DFT results

compound  case  method  length of the developing hydrogen–chlorine bond [Å]  Mayer bond order between the bond-forming H and Cl atoms
gas-phase TS for protolytic formation of SiBr(CH$_{3}$)$_{3}$ from SiCl(CH$_{3}$)$_{3}$ and HBr with release of HCl  singlet path  ωB97X-D3(BJ)  1.41  0.65